Computed values

Calculations on C6H7NO3 (P21/m) (under 6 GPa) with HLE17 yield an effective mass of electrons of 2.74 m₀.
With LDA, we obtain for BiSeI (bismuth selenoiodide) (P21/m) ((100) biaxial strain, ε = +1%) an effective mass of electrons of 0.22 m₀.
With HSE06+D3, we obtain for AlGa7S8 (P3m1) ((0001) biaxial strain, ε = +2%) an effective mass of electrons of 0.64 m₀.
Calculations on CClN (P4/nmm) with optB88-vdW yield an effective mass of electrons of 0.82 m₀.
With MS-PBEl, we obtain for WSe2 (tungsten diselenide) (P-6m2) (under 1 GPa) an effective mass of electrons of 0.51 m₀.
With PBEsol, we obtain for N6NiSi6Zn (Fm-3m) an effective mass of electrons of 0.67 m₀.
With HLE16, we obtain for LiCuZnHfS4 (P222) (+2% uniaxial strain along [010]) an effective mass of electrons of 0.76 m₀.
With r²SCAN, we obtain for InGaAl8As4P6 (Pm) (+1.5% biaxial strain in the (001) plane) (remark: doubtful) an effective mass of electrons of 0.34 m₀.